DFT results

| Crystal | Symmetry | System | Functional | Remark | Result |
|---|---|---|---|---|---|
| Ca2RhGeSn | #12 | V_Rh[0] center, calculated in a cell of 30 atoms | BLYP | - | density of states within about 0.4 eV of the Fermi level 0.514 states/eV per atom |
| Ta2VC2Si | #107 | Vac_Ta[0] center (5-fold site), calculated in a cell of 30 atoms | r2SCAN+SOC | - | density of states within about 0.4 eV of the Fermi level 0.310 states/eV per atom |
| TiIrO4 | #31 | Ir_Ti[0] center, calculated in a cell of 48 atoms | r2SCAN meta-GGA | - | density of states within about 0.4 eV of the Fermi level 0.320 states/eV per atom |
| SrPdAu4 | P-6m2 | Hf substituting for Sr, 1 in 6 | SG4 | - | density of states within about 0.4 eV of the Fermi level 0.381 states/eV per atom |
| Ge2Si3C3 | #6 | - | PBEsol+D3(BJ) | - | density of states within about 0.4 eV of the Fermi level 0.161 states/eV per atom |
| V3CrSe8 | R-3m | - | r2SCAN+rVV10 | - | density of states within about 0.4 eV of the Fermi level 0.515 states/eV per atom; spin polarisation near the Fermi level 75.03 %; largest spin moment on one atom 2.793 μB |
| Hf2Ta5C7 | #166 | - | HSEsol | - | density of states within about 0.4 eV of the Fermi level 0.222 states/eV per atom |
| Hf2Nb2VC5 | #166 | - | WC | - | density of states within about 0.4 eV of the Fermi level 0.331 states/eV per atom |
| VCo3Si5 | I-4m2 | Pd substituting for Co (next to 8 Si), 1 in 12 | AM05 | - | density of states within about 0.4 eV of the Fermi level 0.320 states/eV per atom |
| Ag3Al5 | #1 | V_Al[0] center (site 3 of 5), calculated in a cell of 32 atoms | DFT-LDA | doubtful | density of states within about 0.4 eV of the Fermi level 0.345 states/eV per atom |
| MgIr2O6 | #136 | - | r2SCAN+D3(BJ) | - | density of states within about 0.4 eV of the Fermi level 0.476 states/eV per atom |
| MgTaRu2 | #225 | Hf_Ta center, x_Hf = 25% | LAK | doubtful: differences from other cells or methods may come from unequal k-meshes, smearings or other settings | density of states within about 0.4 eV of the Fermi level 0.788 states/eV per atom |
| TiMo5PtAl | #25 | - | DFT (PBEsol) | - | density of states within about 0.4 eV of the Fermi level 0.956 states/eV per atom; shear modulus (Hill average) 103.6 GPa; Young's modulus (Hill average) 272.0 GPa; Poisson's ratio (Hill average) 0.313; longitudinal speed of sound in a polycrystal 6.080 km/s; transverse speed of sound in a polycrystal 3.173 km/s |
| Hf2NiSi3 | #69 | Sn_Si center (site 1 of 2), 1 in every 18 substituted | r2SCAN meta-GGA | - | density of states within about 0.4 eV of the Fermi level 0.254 states/eV per atom |
| ZrTiAs2 | #186 | Mn_Ti center, 1 in every 8 substituted | r2SCAN+rVV10 | - | density of states within about 0.4 eV of the Fermi level 0.457 states/eV per atom; spin polarisation near the Fermi level 3.75 %; net spin moment of the cell 4.342 μB; largest spin moment on one atom 4.076 μB |
| niobium diboride | #194 | - | HSE06 hybrid DFT | - | density of states within about 0.4 eV of the Fermi level 0.091 states/eV per atom |
| VPd14Ga | #123 | - | r2SCAN+D3(BJ)-ATM | - | density of states within about 0.4 eV of the Fermi level 1.049 states/eV per atom |
| Y3Pt2AuZn3 | P31m | Ni substituting for Pt, 1 in 6 | r2SCAN meta-GGA | - | density of states within about 0.4 eV of the Fermi level 0.630 states/eV per atom |
| Nb6Mn5Ru | #71 | - | DFT-LDA | - | density of states within about 0.4 eV of the Fermi level 0.747 states/eV per atom |
| WAs2 | C2/m | Re substituting for W, 1 in 12 | SG4 | - | density of states within about 0.4 eV of the Fermi level 0.397 states/eV per atom |
| CoPdZn6 | #123 | - | DFT (PBEsol) | - | density of states within about 0.4 eV of the Fermi level 0.512 states/eV per atom |
| YRuAl11 | #12 | Lu_Y center, 1 in every 4 substituted | r2SCAN meta-GGA | - | density of states within about 0.4 eV of the Fermi level 0.389 states/eV per atom |
| Ta4AuSiC2 | #187 | - | DFT-LDA | - | density of states within about 0.4 eV of the Fermi level 0.429 states/eV per atom |
| Sc2InS4 | #141 | - | r2SCAN+D3(BJ)-ATM | - | density of states within about 0.4 eV of the Fermi level 0.401 states/eV per atom |